First-principles data

Crystal & System & Theory & Remark & Result \\
\hline
N$_{2}$ on the bare In$_{0.5}$Ga$_{0.5}$As(110) surface & undissociated, 0.69 molecules/nm² & RPBE-D3//r²SCAN+rVV10 & the same calculation in r2SCAN+rVV10 missed its lab check; the alloy is an ordered stand-in & adsorption energy (negative if bound) -0.12 eV \\
Si$_{2}$H$_{6}$ adsorbed on F-precovered Ru(0001) with 11.8 F atoms per nm² & simulation cell of 1.02 nm² in the surface plane & rev-vdW-DF2 & this method missed its lab check on clean surfaces; it may split as it lands & adsorption energy (negative if bound) -1.57 eV \\
N$_{2}$H$_{4}$ on NH-precovered Ir(211) (9.1 NH/nm²) & simulation cell of 1.09 nm² in the surface plane & optB88-vdW//rev-vdW-DF2 & the same calculation in rev-vdW-DF2 missed its lab check on clean surfaces & adsorption energy (negative if bound) -1.26 eV; change in adsorption energy from the clean surface (positive if weaker) 0.76 eV \\
CH$_{3}$F adsorbed on θ-CuAl$_{2}$(101) (Al/Cu-terminated) & - & RPBE//rev-vdW-DF2 & the same calculation in rev-vdW-DF2 missed its lab check & adsorption energy (negative if bound) 0.06 eV; formation energy (against CH4(g), HF(g) and H2(g)) 1.27 eV \\
MoO$_{2}$Cl$_{2}$ on Si-terminated Mo$_{3}$Si(110) with 3.7 preadsorbed N(CH$_{3}$)$_{2}$ per nm² & simulation cell of 1.35 nm² in the surface plane & r²SCAN+rVV10//rev-vdW-DF2 & the same calculation in rev-vdW-DF2 missed its lab check on clean surfaces; the layer rearranges into a higher form than its reference, and a lower one may exist; the search may have missed a lower arrangement of the layer & adsorption energy (negative if bound) -3.06 eV \\
MeSH adsorbed on bare monoclinic HfO2(-111) & undissociated, 0.76 molecules/nm² & HSE06-D3//r²SCAN+rVV10 & not checked against measurements; at best metastable, as a reacted form is lower in r2SCAN+rVV10 & adsorption energy (negative if bound) -1.17 eV \\
SiHCl$_{3}$ on the bare GaAs(110) surface & undissociated, 0.74 molecules/nm² & r²SCAN+rVV10 & this method missed its lab check; at best metastable, as a reacted form is lower in r2SCAN+rVV10 & adsorption energy (negative if bound) -0.49 eV \\
octafluorocyclobutane adsorbed on bare Al(111) & undissociated, 0.91 molecules/nm² & vdW-DF2 & the same calculation in r2SCAN+rVV10 missed its lab check & adsorption energy (negative if bound) -0.32 eV \\
chd adsorbed on Mo(110) precovered with 3.6 PF3 per nm² & 1.12 nm² cell, chd: 1,3-cyclohexadiene & rev-vdW-DF2 & this method missed its lab check on clean surfaces & adsorption energy (negative if bound) -2.68 eV; change in adsorption energy from the clean surface (positive if weaker) -0.01 eV \\
NF$_{3}$ on the OH/H-terminated Si$_{0.5}$Ge$_{0.5}$(100) surface (OH on each dimer's Si, H on its Ge, on alternate sides of the row) & undissociated, 0.82 molecules/nm² & r²SCAN+rVV10 & not checked against measurements; one random arrangement of the alloy; at best metastable, as a reacted form is lower in r2SCAN+rVV10 & adsorption energy (negative if bound) -0.25 eV \\
Si$_{2}$Cl$_{6}$ on Ni-terminated δ-Ni$_{2}$Si(100) (b < a < c setting) with 3.8 Cl nm⁻² preadsorbed & simulation cell of 1.05 nm² in the surface plane & rev-vdW-DF2 & this method missed its lab check on clean surfaces; the layer rearranges into a higher form than its reference, and a lower one may exist & adsorption energy (negative if bound) -1.23 eV; change in adsorption energy from the clean surface (positive if weaker) -0.13 eV \\
AlMe2(OiPr) adsorbed on 4H-SiC(0001), with one H on each top Si atom & undissociated, 1.02 molecules/nm² & r²SCAN+rVV10 & not checked against measurements; counts from the monomer, though the vapour can be largely dimers & adsorption energy (negative if bound) -0.48 eV \\
CO adsorbed on clean zinc-blende ZnS(110) & undissociated, 0.82 molecules/nm² & RPBE-D3//r²SCAN+rVV10 & the same calculation in r2SCAN+rVV10 missed its lab check & adsorption energy (negative if bound) -0.32 eV \\
HI* on Al$_{3}$Ti(110) (Al-terminated) with 6.4 I per nm² pre-adsorbed & simulation cell of 1.4 nm² in the surface plane & RPBE//rev-vdW-DF2 & the same calculation in rev-vdW-DF2 missed its lab check on clean surfaces; the layer has a lower arrangement that the search missed & adsorption energy (negative if bound) 0.06 eV \\
Al(NMe2)3 adsorbed on bare monoclinic ZrO2(-111) & undissociated, 0.75 molecules/nm² & RPBE-D3//r²SCAN+rVV10 & not checked against measurements; counts from the monomer, though the vapour can be largely dimers & adsorption energy (negative if bound) -3.47 eV \\
pyridine adsorbed on Ge(100)-(2×1), with one SH and one H on each dimer, and every SH on the same side of the row & coverage 0.78 per nm², intact & ωB97M-V//r²SCAN+rVV10 & not checked against measurements; at best metastable, as a reacted form is lower in r2SCAN+rVV10 & adsorption energy (negative if bound) -0.52 eV \\
SiH3Cl adsorbed on Si-terminated NbSi2(10-12) precovered with 5.2 I per nm² & 1.53 nm² cell & optB88-vdW//rev-vdW-DF2 & the same calculation in rev-vdW-DF2 missed its lab check on clean surfaces & adsorption energy (negative if bound) -0.56 eV \\
CH2CCH2 adsorbed on Si-terminated NiSi2(111) precovered with 5.2 CH3 per nm² & 1.15 nm² cell & r²SCAN+rVV10//rev-vdW-DF2 & the same calculation in rev-vdW-DF2 missed its lab check on clean surfaces & adsorption energy (negative if bound) -1.84 eV; change in adsorption energy from the clean surface (positive if weaker) 0.48 eV \\
ring-closed CH(SiCl$_{3}$)CHCHCHCH adsorbed on the silicon-terminated (110) face of Mo$_{5}$Si$_{3}$ & - & r²SCAN+rVV10//rev-vdW-DF2 & the same calculation in rev-vdW-DF2 missed its lab check & adsorption energy (negative if bound) -1.83 eV; formation energy (against HCl(g), SiH4(g), CH4(g) and H2(g)) 2.25 eV \\
RhF$_{6}$ adsorbed on Si-precovered Rh(111) with 9.9 Si atoms per nm² & simulation cell of 1.01 nm² in the surface plane & r²SCAN+rVV10//rev-vdW-DF2 & the same calculation in rev-vdW-DF2 missed its lab check on clean surfaces; an adsorbed state may be short-lived; it may split as it lands; the slab's lower magnetic state isn't used & adsorption energy (negative if bound) -8.41 eV \\
OH on β-Si$_{3}$N$_{4}$(0001) with 6.0 Cl and 6.0 NH per nm² & undissociated, 0.67 molecules/nm² & RPBE-D3//r²SCAN+rVV10 & not checked against measurements; at best metastable, as a reacted form is lower in r2SCAN+rVV10 & adsorption energy (negative if bound) -0.34 eV \\
SiHCl3 adsorbed on bare Ti(0001) & coverage 0.84 per nm², intact & r²SCAN+rVV10 & this method missed its lab check; the slab's magnetism is unchecked; the slab's magnetism is probably much exaggerated; at best metastable, as a reacted form is lower in r2SCAN+rVV10 & adsorption energy (negative if bound) -0.48 eV \\
Cl$_{2}$-adsorbed slab of hydroxylated β-Ga$_{2}$O$_{3}$(010) with 5.8 terminal OH and 5.8 bridging OH per nm² & undissociated, 0.73 molecules/nm² & HSE06-D3//r²SCAN+rVV10 & not checked against measurements & adsorption energy (negative if bound) -0.34 eV \\
SiF$_{4}$ on the bare In$_{2}$O$_{3}$(111) surface, bixbyite structure & undissociated, 0.56 molecules/nm² & r²SCAN+rVV10 & not checked against measurements; at best metastable, as a reacted form is lower in r2SCAN+rVV10 & adsorption energy (negative if bound) -1.58 eV \\